a-In–Ga–Zn–O with cation ratio In:Ga:Zn = 3:2:1, Zn atom (bonded to 5 O; 3.68 Å from the defect) at an O vacancy (charge +2; the missing O was bonded to 2 In, 1 Ga and 1 Zn; nearest metals In at 2.4 Å, In at 2.5 Å, Ga at 2.6 Å, Zn at 2.9 Å and Zn at 3.0 Å) | r²SCAN (remark: such values missed their lab check; a learned potential made the glass) | electric quadrupole interaction constant C_Q(⁶⁷Zn): 8.2 MHz | ηQ: 0.88
monoclinic HfO2 (space group P21/c), C on O's site next to Si on Hf's site, on the O site with 4 Hf neighbours at a mean 2.20 Å, net spin 0 μB at charge 0 and 1 μB at charge -1 | HISS (remark: it has rearranged away from the named sites; one charge is never the lowest (negative U); a lower electronic state was found; one vibration describes it poorly; the host also self-traps holes; such values missed their lab check) | emission linewidth at 0 K for hole capture by the -1 charge state: 0.47 eV
Bi3SbTe6 (space group #166), point defect Pd(i), ordered alloy | r2SCAN+rVV10 | palladium Bader net charge at a total defect charge of 0: -0.14 e
Hf-site Ga near the a-HfO2/a-InGaZnO4 interface, 1.7 Å from interface 2 in a-HfO2, coordinated by 6 O | HISS (remark: one site in one model; involves a charge at which the stack's own anions bond to each other; the same calculation in HSE06 missed its lab check) | effective Hubbard correlation energy U of the defect at charge 0: -0.78 eV
lone Ir ad-atom on Fe(100) | transition-state theory on r2SCAN+rVV10 (remark: this method missed its lab check on barriers; the prefactor is assumed, and may be tenfold off) | kex per path, adatom ↔ surface atom (T = 25 °C): 3.6e-08 s⁻¹ | kex per path, adatom ↔ surface atom (T = 100 °C): 0.00053 s⁻¹ | kex per path, adatom ↔ surface atom (T = 250 °C): 32 s⁻¹ | kex per path, adatom ↔ surface atom (T = 400 °C): 15000 s⁻¹
surface reaction CF2C(O)CHC(CF)O* → CC(O)CHC(CF2)O* + F* over θ-CuAl2(101) (Al/Cu termination) | harmonic transition-state theory on RPBE//rev-vdW-DF2 | 200 °C forward rate constant, log10(k/s⁻¹): 10.0 | 300 °C forward rate constant, log10(k/s⁻¹): 10.5 | 400 °C forward rate constant, log10(k/s⁻¹): 10.8 | log10 of the site-normalized backward rate constant in s⁻¹ at unit coverages, 300 °C: -8.3
the reaction CH3CH(CH2)OH* → CH3C(CH2)OH* + H* on W(110) | rev-vdW-DF2 (remark: this method missed its lab check) | energy barrier for the surface reaction from the adsorbed initial state: 0.25 eV
gaseous Co(EtCp)F⁻, triplet, anion of: (ethylcyclopentadienyl)fluorocobalt | ωB97X-D3(BJ) | Co partial atomic charge (Hirshfeld): 0.02 e | stockholder (Hirshfeld) charge on the ethylcyclopentadienyl ligand: -0.57 e | F partial atomic charge (Hirshfeld): -0.45 e | Hirshfeld spin population on the Co atom: 1.86 | stockholder spin population of the ethylcyclopentadienyl ligand: 0.07 | Hirshfeld spin population on the F atom: 0.07
bare w-ZnO(10-10), surface Zn atom (bonded to 3 O, and to F of the adsorbate; 1.0 Å below the adsorbate-free surface's top heavy atom; Zn-O 1.86 to 1.96 Å, Zn-adsorbate F 2.01 Å; one of 3 alike) beside the adsorbed product of the step WF5* → WF4* + F* (earlier: WF6 dissociates at its bond to F), surface coverage 0.75 nm⁻² | r2SCAN on r2SCAN+rVV10 geometries (remark: the product may have lower forms) | net Bader charge of the zinc atom in the ground state: 1.29 e | Bader charge of Zn with the core hole (hole charge included): 1.89 e | initial-state ΔBE(Zn 2p3/2) range across like atoms (max − min): 0.30 eV
zinc-blende GaAs (space group F-43m), Ni on Ga's site, neutral, 3 unpaired electrons, 1e20 defects/cm³ | HSE06 (partly with r2SCAN force constants) + T-matrix and Boltzmann transport (remark: the same calculation in r2SCAN missed its lab check; leaves out scattering by the defect's spin or reorientation; from a small supercell, whose images affect the defect strongly) | average phonon-defect scattering rate at 0.5 THz due to the mass difference only: 0.00026 ns⁻¹ | average phonon-defect scattering rate at 1 THz due to the mass difference only: 0.0050 ns⁻¹ | average phonon-defect scattering rate at 1.5 THz due to the mass difference only: 0.037 ns⁻¹ | average phonon-defect scattering rate at 2 THz due to the mass difference only: 0.28 ns⁻¹ | average phonon-defect scattering rate at 3 THz due to the mass difference only: 1.3 ns⁻¹ | average phonon-defect scattering rate at 4 THz due to the mass difference only: 0.19 ns⁻¹
niobium nitride (NbN) (space group #187), vacancy-mediated rhenium diffusion, substitutional on the Nb site, paired with V_Nb | RPBE on r2SCAN geometries (remark: the same calculation in r2SCAN missed its lab check) | activation energy of diffusion at a fixed vacancy concentration: 2.86 eV
glassy AlOF, ligand transfer F* + NbCl5 → Cl* + NbFCl4, which hands Cl to a top Al atom (originally bonded to 4 F and 2 O), lateral cell area of 1.39 nm² | transition-state theory on RPBE//r2SCAN+rVV10 (remark: r2SCAN+rVV10 missed its lab check on barriers; a higher saddle may lie on the way; a lower path may exist; one site of one small amorphous model; the barrier may be largely the molecule's release from another site; the products lie above the transition state; the starting site has a lower form) | log10 of the rate per vacant site in s⁻¹ for barrier crossing from the gas phase, 1 Torr and 250 °C: -12.0 | log10 of the rate per vacant site in s⁻¹ for barrier crossing from the gas phase, 1 Torr and 350 °C: -10.1 | log10 k_ads→TS (s⁻¹) at 150 °C, adsorbed state as reactant: -5.2 | log10 k_ads→TS (s⁻¹) at 250 °C, adsorbed state as reactant: -1.8 | log10 k_ads→TS (s⁻¹) at 350 °C, adsorbed state as reactant: 0.4
titanium carbide (TiC) (space group #225), point defect Os(C), rich limits from the elemental reference phases or the onset of spontaneous vacancy formation, neglecting secondary compound phases | PBEsol on r2SCAN geometries (remark: not checked against measurements) | defect formation energy of dissolved Os, Ti-rich chemical potentials, bulk Os reference: 6.34 eV | defect formation energy of dissolved Os, C-rich chemical potentials, bulk Os reference: 7.01 eV
amorphous SiO2 with 1.4 free OH per nm², etch step (*O)2Si(OH)2 + H2O(g) → (*O)Si(OH)3 + *OH (H2O breaking the Si-O back bond, with a neighbouring group of the surface as the proton's relay; once the site has reacted with 1 H2O), at the Si that starts bonded to O at 1.61, O at 1.63, O at 1.63 and O at 1.64 Å, whose 1.63 Å bond breaks, 1.45 nm² cell | RPBE//r2SCAN+rVV10 (remark: r2SCAN+rVV10 missed its lab check on barriers; a higher saddle may lie on the way; one patch of a glass that a learned potential made; one site of one small amorphous model; other bonds change too; the saddle covers only a later part of the step; the surface is metastable, as it has a lower form) | forward barrier from the adsorbed state: 2.33 eV | ΔE‡ measured from the separated reactants: 2.20 eV
cubic dysprosia, point defect Ba(Dy), at the 8a Wyckoff position with 6 O nearest neighbours, average distance 2.28 Å | DD-RSH-CAM | Ba–O nearest-neighbour bond length for charge +1: 2.52 Å | displacement of Ba from the lattice site in charge state +1: 0.14 Å | Ba–O nearest-neighbour bond length for charge -1: 2.53 Å | displacement of Ba from the lattice site in charge state -1: 0.01 Å
amorphous Ga-Zn-O with Ga:Zn = 5:1, O atom (bonded to 1 Ga and 3 Zn; 3.79 Å from the defect) at an O vacancy with one H 3.9 Å away (charge -1; as H on metal; the missing O was bonded to 2 Ga and 2 Zn; the metals nearest to the vacant site are Ga at 1.4 Å, Ga at 1.7 Å, Ga at 2.1 Å, Ga at 3.0 Å and Ga at 3.6 Å) | HSE06 on r2SCAN geometries (remark: such values missed their lab check; a learned potential made the glass; metals trap two of the electrons) | ¹⁷O C_Q: -2.92 MHz
lanthanum–scandium co-doped tetragonal ZrO2 (P42/nmc), on 3.12% and 3.12% of cation sites respectively, with 1.56% of O sites vacant as compensation, relaxed lattice parameters and positions (zero stress), one Zr30LaScO63 SQS, no configurational averaging | r2SCAN+rVV10 | mass density ρ: 6.024 g/cm³ | effective frequency of the polar lattice vibrations: 212 cm-1
amorphous Ga-Zn-O with Ga:Zn = 1:5, Zn atom (bonded to 4 O; 3.63 Å from the defect) at an O vacancy holding one H (charge +1; as H on metal; the missing O was bonded to 1 Ga and 2 Zn; nearest metals Ga at 1.8 Å, Zn at 1.9 Å, Zn at 2.4 Å, Zn at 3.3 Å and Zn at 3.6 Å) | HSE06 on r2SCAN geometries (remark: such values missed their lab check; a learned potential made the glass) | electric quadrupole interaction constant C_Q(⁶⁷Zn): -27.0 MHz
gold (Au) (space group #225), point defect Be(Au) | r²SCAN (remark: the same calculation in PBEsol missed its lab check) | lowest principal value of the force dipole tensor (positive when it dilates the crystal): -4.7 eV | intermediate eigenvalue of the elastic dipole tensor (positive for lattice expansion): -4.7 eV | highest principal component of the elastic dipole tensor, P_max (positive for expansion of the host): -2.9 eV
rhombohedral BaTiO3 (space group R3m), Si on Ba's site, with the pure elements as reservoirs | HSE06 (remark: not checked against measurements) | E_form (EF at midgap): 2.28 eV | lowest-formation-energy charge state at midgap: 2 e | defect formation energy ΔHD,q (q = +2, EF = EV): -1.88 eV | defect formation energy ΔHD,q (q = 0, EF = EV): 4.90 eV | defect formation energy ΔHD,q (q = -1, EF = EV): 8.38 eV
cleavage of the N,N'-dimethylacetamidinate ligand from adsorbed AlH2(Me-amd) on Al/Ru-terminated RuAl(110) (both fragments remaining adsorbed), Me-amd: N,N'-dimethylacetamidinate | rev-vdW-DF2 (remark: this method puts whole depositions too far uphill) | surface reaction energy ΔE, each adsorbate in its own cell: 0.82 eV
Sn at the Σ5 (001) twist grain boundary in fcc Ir, most stable site, one solute atom per 0.74 nm² | r²SCAN | d_min(Sn-Ir) at the Sn solute: 2.80 Å | Bader partial charge of the Sn impurity atom: 1.11 e | V_Voronoi of the Sn solute: 16.6 Å³
Ga7AlAs8 (space group F-43m), Fe on Ga's site, an ordered alloy, on the 24g site with 4 As neighbours at a mean 2.46 Å | HSE06 (remark: this method missed its lab check on levels) | ZPL energy for electron capture by the 0 charge state: 1.06 eV | reorganisation energy λ for electron capture by a centre of charge 0: 0.08 eV | luminescence band maximum for radiative capture of an electron by the defect with charge 0: 0.99 eV | emission FWHM at 300 K for electron capture in charge state 0: 0.15 eV
cubic scandia (space group #206), vanadium incorporated on the scandium sublattice, substitutional on Wyckoff letter d (multiplicity 24), surrounded by 6 oxygen atoms averaging 2.12 Å away | HSE06 (remark: this method missed its lab check) | highest thermodynamically stable charge state: 2 e | q_min (lowest stable charge state): -1 e
CH3CH(CH3)NCHCH3 adsorbed on Al-terminated Ni2Al3(10-11) | r2SCAN+rVV10//rev-vdW-DF2 (remark: the same calculation in rev-vdW-DF2 missed its lab check on binding energies) | G_ads (harmonic), 10 Pa, 200 °C: -0.90 eV | G_ads (harmonic), 10 Pa, 300 °C: -0.61 eV | G_ads (harmonic), 10 Pa, 400 °C: -0.32 eV
OH-terminated m-ZrO2(001) (7.5 bridging OH nm⁻²), surface O atom (bonded to 2 Zr, and to Al of the adsorbate; 0.6 Å below the adsorbate-free surface's top heavy atom) beside the adsorbed product of the step O-H* + AlMe2Cl → O-AlMeCl* + CH4, surface coverage 0.93 nm⁻² | r2SCAN ΔSCF on r2SCAN+rVV10 geometries (remark: its lab check passed, but had no case like this; the product may have lower forms) | O 1s binding energy (referenced to the vacuum level of the adsorbate-free surface, calibrated to one measured line): 535.03 eV | ΔEB(O 1s) relative to the substrate line: 0.01 eV | ΔBE_initial(O 1s) vs. substrate peak: -0.40 eV | O 1s XPS shift due to final-state effects, measured from the substrate's own peak: 0.41 eV
uncovered, distorted (100) face of TaN in its cubic phase, C atom (bonded to 3 H and In) of intact adsorbed InMe3, surface coverage 0.65 nm⁻² | r2SCAN ΔSCF on r2SCAN+rVV10 geometries (remark: its lab check passed, but had no case like this; the thin slab distorts; the surface is metastable, as it has a lower form; the slab is probably too thin, so it may be 0.4 eV off; at best metastable, as a reacted form is lower) | C 1s core-level binding energy relative to EF (calibrated against one experimental peak): 284.47 eV
a-In–Ga–Zn–O with cation ratio In:Ga:Zn = 1:3:2, Ga atom (bonded to 5 O; 3.88 Å from the defect) at an O vacancy (charge 0; the missing O was bonded to 1 In, 2 Ga and 1 Zn; nearest metals In at 1.6 Å, Ga at 2.0 Å, Zn at 2.1 Å, Ga at 2.2 Å and Zn at 3.6 Å) | r²SCAN (remark: such values missed their lab check; a learned potential made the glass) | nuclear quadrupole coupling constant C_Q of ⁷¹Ga: -19.6 MHz | ηQ: 0.72
reduced-density amorphous InGaZnO4 (ρ = 4.75 g cm⁻³), Zn atom (neighbours O at 1.89, 1.90, 2.03 and 2.04 Å; nearest metal In at 2.87 Å; 7.02 Å from the defect) at an O vacancy holding one H (charge 0; as H on metal; the missing O was bonded to 1 In, 1 Ga and 1 Zn; nearest metals In at 2.1 Å, Zn at 2.1 Å, Ga at 3.0 Å, Ga at 3.5 Å and Zn at 3.7 Å) | r²SCAN (remark: not checked against measurements; a learned potential made the glass; the isotropic part lacks core polarization; this form is never the stable one in HSE06) | isotropic part of the ⁶⁷Zn hyperfine interaction: 3.9 MHz | smallest-magnitude principal value of the ⁶⁷Zn hyperfine tensor: 2.4 MHz | ⁶⁷Zn hyperfine tensor eigenvalue of second-largest magnitude: 3.4 MHz | largest-magnitude principal value of the ⁶⁷Zn hyperfine tensor: 5.9 MHz
rhombohedral (R3m) InGaZnO4 in which 6.25% of the Ga is replaced by Ce ([Ce] = 7.7×10²⁰ cm⁻³), Ga and Zn on separate crystal planes, periodically arranged neutral dopants, cell fixed to the undoped r2SCAN one, spin-orbit interaction omitted | LAK on r2SCAN geometries (remark: not checked against measurements; its carriers are neither clearly free nor bound) | spin magnetic moment per dopant atom: 0.83 μB | on-site magnetic moment of cerium: 0.68 μB | magnetic moment on the neighbours of Ce: -0.04 μB
WSi2 (space group I4/mmm), interstitial F, most stable site, F next to 1 Si and 1 W | r²SCAN | shortest F-Si interatomic distance: 1.57 Å | shortest F-W interatomic distance: 1.98 Å | F offset from the nearest ideal Si position: 0.93 Å
a-In–Ga–Zn–O with cation ratio In:Ga:Zn = 1:2:1, Zn atom (bonded to 4 O; 3.53 Å from the defect) at an O vacancy (charge +2; the missing O was bonded to 2 Ga and 1 Zn; nearest metals Ga at 1.9 Å, Zn at 2.3 Å, Ga at 2.6 Å, Zn at 3.2 Å and Zn at 3.2 Å) | LAK on r2SCAN geometries (remark: such values missed their lab check; a learned potential made the glass) | electric quadrupole interaction constant C_Q(⁶⁷Zn): 24.0 MHz